Task: estimate the r²SCAN+D3(BJ) result for a sheet of Hf2ZrS2Se4 in C2/m, no. 12 (thickness of 2 layers).
Answer: ionisation energy 6.07 eV

Q: What does DFT-LDA give for PbClBr (110) in Pnma, no. 62 (7.8 Å thick layer)?
A: The ionisation energy is 6.93 eV.